Calculated properties

Compound & Case & Method & Remark & 2D density of O(film)···Mo(electrode) close contacts [per nm²] & min. contact length (film O to electrode Mo) [Å] & ⟨d⟩ of O(film)–Mo(electrode) contacts [Å] & 2D density of Ta(film)···Mo(electrode) close contacts [per nm²] & min. contact length (film Ta to electrode Mo) [Å] & ⟨d⟩ of Ta(film)–Mo(electrode) contacts [Å] \\
\hline
a shorted capacitor of polar (Pca21) Hf0.5Zr0.5O2 (001) between Mo(110) electrodes & 8 cation planes thick, ordered alloy, bcc Mo strained to fit the film, abrupt single-domain model, polarization counted from cubic fluorite, with Ta in place of all the outermost cations and 1/2 O added for each outermost cation at its top interface, polarized away from the top interface, at the interface that the polarization points away from & r²SCAN+rVV10 & not checked against measurements; the film reconstructed here & 21.5 & 2.04 & 2.18 & 22.7 & 2.65 & 3.27 \\